diffusion of B along the Rh(111)–Ti(0001) coincidence boundary, commensurate 16:13 supercell, rotated 13.9°, with Ti strained 1.6%/1.6% by PBEsol (remark: the same calculation in r2SCAN missed its lab check; an idealized interface; metastable, as the host can rebuild around the defect) => energy difference between substitutional B and the most stable state of B there 1.33 eV
B diffusion along the (21-31) twin boundary in hcp Ru by r2SCAN (remark: this method missed its lab check) => energy difference between substitutional B and the most stable state of B there 1.32 eV, ΔE(B_i) relative to the most stable B state there 0.00 eV
diffusion of boron along the Σ3 (112)[1-10] symmetrical tilt grain boundary in face-centered cubic iridium by RPBE (remark: the same calculation in r2SCAN missed its lab check) => energy difference between substitutional B and the most stable state of B there 0.96 eV, ΔE(B_i) relative to the most stable B state there 0.00 eV